Computed values

bare Cu(111) versus amorphous SiO2 with 4.1 OH per nm², initial uptake of trichloro(cyclopentadienyl)hafnium after the inhibitor butanethiol (100 Pa; a full layer wherever it stays), precursor at 10 Pa; transition-state theory on optB88-vdW//r2SCAN+rVV10 (no better than guessing on published processes) (remark: r2SCAN+rVV10 missed its lab check on sticking probabilities; first steps on ideal surfaces, not a film's selectivity; one patch of a glass that a learned potential made; the limits are for a further step that takes 1 s or no time; the slab has a lower form; this approach missed its lab check on selectivity; uptake on Cu(111) is rough; uptake on SiO2 may be too low); lower limit of log10 of the uptake-rate ratio Cu(111)/SiO2 at 150 °C -41.5; lower limit of log10 of the uptake-rate ratio Cu(111)/SiO2 at 250 °C -33.7; upper bound of log_10(r_Cu(111)/r_SiO2), r = uptake rate, at 150 °C -32.3; upper bound of log_10(r_Cu(111)/r_SiO2), r = uptake rate, at 250 °C -26.3